Q: What does HSEsol+SOC give for a (010)-oriented LaBiO₂Se surface (#11) (8.1 Å film)?
A: The electron affinity (EA) is 2.1 eV.

Task: estimate the HSE06 result for the (100) surface of ScAsTe (P4/nmm) (5.8 Å film).
Answer: density of states N(E) averaged over approximately EF ± 0.2 eV 0.473 states/eV per atom